Within DFT-r2SCAN, Na₂ZnSbI in P4/nmm is found to have an energy of formation of -0.83 eV per atom.

Within derived from HSE06, and from the study of a defect (r²SCAN, against HSE06's band edges, with one trapped carrier's self-interaction removed), and from the study of a defect (r²SCAN, against HSE06's band edges), the Hᵢ defect in ilmenite sodium antimonate is found to have a formation energy of H⁺ at hydrogen's donor level of 1.31 eV.

the (11-20) LiMgScNb₆O₁₁ surface in P3m1 was studied in DFT-r2SCAN, where its surface energy equals 1.94 J/m².

Within DFT-r2SCAN, the (0001) surface of Al3BC in P63cm (remark: may be polar) is found to have a surface energy of 1.84 J/m².

Within r²SCAN+rVV10, Cs₂NiAl₄Si₂ in Ccce is found to have a density of 3.82 g/cm³, an energy above competing phases of 105 meV/atom, a cohesive energy of 3.62 eV/atom and a states at Fermi level of 0.32 per eV per atom.

CdZn₃In₄Ge₄N₁₂ in P1 was studied in DFT-r2SCAN, where its density equals 6.53 g/cm³, its energy above competing phases equals 32 meV/atom and its cohesive energy equals 3.86 eV/atom.

yttrium zirconate (Y₂Zr₂O₇) in Ama2 was studied in DFT-HSE06, where its calculated band gap equals 5.28 eV.

Ca₃Lu₂O₆ in P-3m1 was studied in DFT-r2SCAN, where its bulk modulus equals 133 GPa.

Within r²SCAN+rVV10, the (0001) CsNdTe₂ surface in P6₃/mmc (remark: about 2.9 eV more on a face of like energy; 4f levels left out) is found to have a semilocal electron affinity of 0.04 eV and a semilocal ionisation energy of 1.60 eV.

Within HSE06+D3, AsPS3 in P21/c is found to have a calculated least direct gap of 2.90 eV, a calculated band gap with spin-orbit coupling of 2.82 eV, a density of 3.13 g/cm³ and an energy above competing phases of 35 meV/atom.

Within py-sc-fermi, on r²SCAN's energies with HSE06's band edges, pyrochlore lutetium stannate (put: donor, on: anion, density: saturated, kelvin: 300, level: hse06-edges) is found to have a log10 of the free electrons per cm³ at 300 K of 6.5, a log10 of the dissolved donor atoms per cm³ of 17.3 and a Fermi level at 300 K, below the conduction-band bottom of 0.72 eV.

Within DFT-r2SCAN, Hg4Hf5N4 in R-3m is found to have a shear modulus of 28 GPa and a Young's modulus of 78 GPa.

Sr₃Pr₄O₉ in P-3m1 was studied in DFT-r2SCAN, where its density equals 6.07 g/cm³ and its energy above competing phases equals 19 meV/atom.

the (110) Ba₃CaH₂S₃ surface in P4/mmm was studied in DFT-r2SCAN, where its surface energy equals 0.38 J/m².

the (010) CaCdHf₂O₆ surface in Pmc2₁ was studied in DFT-r2SCAN, where its surface energy equals 1.39 J/m².

KBaBiWO6 in R3 was studied in DFT-r2SCAN, where its electronic permittivity by r2SCAN equals 5.25.